[r2SCAN meta-GGA] Hf2ZrTiN4 (C2/m), -1.5% biaxial strain in the (100) plane: electronic DOS in a window of about ±0.2 eV centered on the Fermi energy = 0.349 states/eV per atom, strain-induced change in total energy = 8.210 meV atom⁻¹, mean in-plane stress σ∥ (positive = tensile) = -7.766 GPa
[DFT-LDA] CoGaGe (P4/nmm, No. 129), +1.2% (001) biaxial strain (remark: doubtful: the smearing may have much effect on the result): net magnetization = 0.00 μ_B/atom
[PET-OMAD-S (machine-learned potential)] Au3BiSe4 (C2/m, No. 12): lowest optical phonon frequency at Γ (imaginary shown as negative) = -89.30 1/cm
[MN15-L] SrCr4Se8 (R-3m, No. 166), spin-polarized, FM: electronic DOS in a window of about ±0.4 eV centered on the Fermi energy = 0.307 states/eV per atom, spin polarization near EF = 80.23 %, largest single-site spin moment (m_max) = 3.442 Bohr magnetons
[HSE06 hybrid DFT] Ba5Se2I6 (C2/m, No. 12): calculated Eg^dir = 3.029 eV
[PBEsol+DMFT] Ru2PtAl3 (P4/mmm, No. 123), 10 GPa: long-time d-shell moment in the paramagnet (maximum over sites) = 0.062 Bohr magnetons, maximum equal-time d-shell moment = 1.339 Bohr magnetons, quasiparticle mass enhancement factor m*/mb = 1.088
[SevenNet-l3i5 (machine-learned potential)] ZrTiSi (P-62m): elastic modulus C44 = 66.42 GPa, Poisson's ratio (Voigt–Reuss–Hill average) = 0.342, longitudinal acoustic velocity (polycrystalline average) = 6.078 km s⁻¹, transverse sound velocity vt of the polycrystalline aggregate = 2.977 km s⁻¹, Debye temperature from elastic constants = 382.0 K
[r2SCAN meta-GGA] Ba2ScC4 (I4/mmm, No. 139): mean atomic volume = 20.1 A^3/atom